Calculations on the F-Nb pair (FO–NbHf) in monoclinic HfO<sub>2</sub> (charge 0, spin 1, on the O site with 3 Hf at a mean 2.08 Å, about C1 symmetry, nucleus: Hf with 7 O at 2.02 to 2.26 Å, 3.92 Å from the atom with the most spin) with HSE (remark: hardly checked against measurements for such a metal; the isotropic part lacks core polarization) yield an isotropic hyperfine coupling constant of ¹⁷⁷Hf of 3.63 MHz and a ¹⁷⁷Hf anisotropic hyperfine parameter b (A∥ = a + 2b) of -0.22 MHz.

Calculations on N on O's site next to Sc on Hf's site in HfZrO4 [Pc] (polar orthorhombic phase, Hf and Zr in alternate (001) planes, charge +3, spin 1/2, on the O site with 2 Hf and 1 Zr at a mean 2.11 Å, about C1 symmetry, nucleus: Hf with 6 O at 2.05 to 2.23 Å and 1 N at 2.30 Å, 2.3 Å from the atom with the most spin) with r2SCAN on HSE06 geometries (remark: the isotropic part lacks core polarization) yield an isotropic hyperfine coupling constant of ¹⁷⁷Hf of -10.6 MHz and a ¹⁷⁷Hf anisotropic hyperfine parameter b (A∥ = a + 2b) of 0.72 MHz.